Within r2SCAN, a (100)-oriented surface of NaAlI4 (space group I-4, tetragonal) (14.3 Å thick film) is found to have a valence band maximum below the vacuum level of 6.78 eV.
Within r2SCAN+rVV10, a (100)-oriented surface of YAgSe2 (space group P-42_1m, tetragonal) (6.6 Å thick film) is found to have a valence band maximum below the vacuum level of 6.52 eV.
Within SevenNet-l3i5 (machine-learned potential), a (100)-oriented surface of LaAuZn2In (space group I-4m2, tetragonal) (6.5 Å thick film) is found to have a surface energy per unit area of 0.64 J m⁻².
Molybdenum incorporated on the niobium sublattice (Mo(Nb)) in LiSc2NbO6 (space group R3, rhombohedral) (sublattice concentration 1/4) was studied in HSE06, where its calculated widest gap in the density of states around EF equals 2.795 eV, its calculated energy separation between the highest filled and lowest empty states equals 1.813 eV and its total spin magnetic moment of the cell equals 1 Bohr magnetons.
Within HSE06, a neutral indium-site vacancy (V(In)) (next to 2 N) in In4NAs3 (space group P-4m2, tetragonal) (cell size N_atoms = 32) (remark: doubtful: the moment doesn't fit the electron count, so bands are partly filled on this k-mesh) is found to have a calculated energy separation between the highest filled and lowest empty states of 0.000 eV, a total spin magnetic moment of the cell of 2 Bohr magnetons and a highest spin magnetic moment among all atomic sites of 0.809 Bohr magnetons.
Within PBEsol, a (101)-oriented surface of Y5NiAu4 (space group P4/mmm, tetragonal) (6.9 Å thick film) is found to have a workfunction of 3.48 eV.
Within PBEsol, a (11-20)-oriented surface of Ti2ZrMoC4 (space group R3m, rhombohedral) (7.8 Å thick film) is found to have a calculated energy gap of 0.00 eV.
The (100) surface of Pd2Au2Bi (space group P4/mbm) (14.5 Å film) was studied in HSE06, where its workfunction equals 4.80 eV.